PBEsol gives hexagonal W₂Fe₃As (P6₃/mmc) (120-degree spin ordering) a DOS near E_F (about ±0.4 eV) of 1.392 states/eV per atom, a maximum atom-resolved spin moment of 0.681 Bohr magnetons and a ΔE vs. the FM-start solution of 36.06 meV per Fe atom.
EAM (force field) predicts that orthorhombic Au₄Ag₃ (Immm) has a bulk elastic modulus of 143 GPa.
PET-OMat-S (machine-learned potential) gives orthorhombic TaCo₃ (Pmmn) a formation energy from the elements of -0.2 eV atom⁻¹.
PET-OMat-S (machine-learned potential) predicts that VZr2NbO8 (Cmm2) has an average volume per atom of 12 A^3/atom.
r2SCAN gives rhombohedral ordered Lu₂Sn₁.₅Ge₀.₅O₇ (R-3m) a formation energy from the elements of -2.8 eV atom⁻¹.
MACE-MPA-0 (machine-learned potential) gives tetragonal Fe₃Co₄Ga (P4/mmm) an average volume per atom of 12 A^3/atom.
PBEsol predicts that hexagonal Y₂CuAgO₄ (P-6m2) has a c33 of 277.6 GPa, a c44 of 11.48 GPa and an isotropic Poisson ratio (VRH) of 0.377.
HSE06 predicts that hexagonal GaB₂As₃ (P6₃mc) ((0001) in-plane biaxial strain of -0.5%) has a calculated lowest direct bandgap of 0.968 eV.
HSE06+D3 predicts that TaNbI6Br2 (C2) (+1.5% uniaxial strain along [010]) has a calculated band-gap energy of 1.1 eV.
r2SCAN predicts that tetragonal VCuCd₂ (P4/mmm) (with the lattice vectors of VCuGa₂) has a calculated band-gap energy of 0.0 eV.
r2SCAN gives orthorhombic TiAlSe₃ (Pnma) a formation energy from the elements of -1.0 eV atom⁻¹.
mTASK gives orthorhombic MgZn₅S₆ (C222) (uniaxial [001] strain of -3%) a strong-absorption edge at α = 10 × 10⁴ cm⁻¹ of 5.461 eV, an optical reflectance for 589 nm light of 12.80 %, a refractive index at a wavelength of 589 nm of 2.114, an absorption index k at 589 nm of 0.000, a refractive index at a wavelength of 193 nm of 2.759 and an absorption index k at 193 nm of 0.752.